Calculated properties

Within r²SCAN, Ge1 La1 (Cmcm) is found to have a shear modulus μ of 35.6 GPa, a tensile modulus of 90.2 GPa, a ν of 0.27, a crystal density of 6.52 g/cm^3, a K of 63.2 GPa and a universal anisotropic index of 1.1.
Au1 C2 Si1 Ti4 (P-6m2) was studied in r²SCAN, where its Re εr at 633 nm wavelength equals 1.7 and its ε″(633 nm) equals 16.
Ag2 Mg1 P2 S6 (C2/c) was studied in r2SCAN+rVV10, where its 4d-projected electron count per Ag site in the occupied bands equals 9.8, its centroid of the occupied Ag 4d PDOS (E_VBM = 0) equals -2.87 eV, its 3p-projected electron count per P site in the occupied bands equals 2.9, its 3p-projected electron count per S site in the occupied bands equals 4.7 and its centroid of the occupied S 3p PDOS (E_VBM = 0) equals -2.66 eV.
Within r²SCAN, F5 Rh1 Sr1 (C2/c) is found to have a mh* (∥ c) of 3.0 mₑ, a hole effective mass along a* of 29 mₑ and a mh* (∥ b) of 40 mₑ.
Cs1 Mn1 Te3 Y1 (Cmcm) was studied in r2SCAN+rVV10, where its energy above hull (E_hull) equals 0.0 meV per atom, its E_coh per atom equals 4.02 eV atom⁻¹, its crystal density equals 5.05 g/cm^3 and its formation energy E_f calculated with spin–orbit coupling (SOC) equals -1.331 eV atom⁻¹.
Pd3 Pt3 Rh1 (R-3) was studied in r²SCAN, where its density of states at the Fermi level equals 1.17 per eV per atom.
Cl3 V1 (P-1) was studied in r2SCAN+U+rVV10, where its shear modulus μ equals 12.6 GPa, its tensile modulus equals 31.4 GPa, its ν equals 0.25, its crystal density equals 2.83 g/cm^3, its K equals 18.2 GPa and its universal anisotropic index equals 2.6. Measurements on Cl3 V1 (R-3) find a density of 2.82 g/cm³ (293 K, pyknometry).
Cl8 Hg2 K1 Sc1 (P-1) was studied in r2SCAN+rVV10, where its volume per atom equals 27.3 A^3/atom.
Within r²SCAN, CaPd4Ag8 (I4/mmm) is found to have a Pd quadrupolar coupling magnitude of 75.1 MHz and a frequency of the uppermost Pd NQR line of 20.8 MHz.
Cl4 K1 Mo1 O1 (P2_1/c) was studied in r2SCAN+U+rVV10 shifted to the HSE06 gap, where its n(0) equals 1.93, its electronic dielectric constant equals 3.74, its real part of the complex refractive index at 589 nm equals 2.01, its birefringence in the long-wavelength limit equals 0.049, its 589 nm birefringence equals 0.077 and its Abbe number Vd equals 15.
Sb1 Se3 Si2 Y6 (C2/m) was studied in r2SCAN+rVV10, where its mean Bader basin volume V_Bader of Y equals 16.2 Å^3, its mean Bader basin volume V_Bader of Si equals 34.5 Å^3, its mean Bader basin volume V_Bader of Sb equals 38.6 Å^3 and its mean Bader basin volume V_Bader of Se equals 33.3 Å^3.
Within r²SCAN, CaAg2ZrF8 (Pmmm) is found to have a mean Bader basin volume V_Bader of Ag of 19.4 Å^3, a mean Bader basin volume V_Bader of Ca of 11.6 Å^3, a mean Bader basin volume V_Bader of Zr of 9.7 Å^3 and a mean Bader basin volume V_Bader of F of 13.3 Å^3.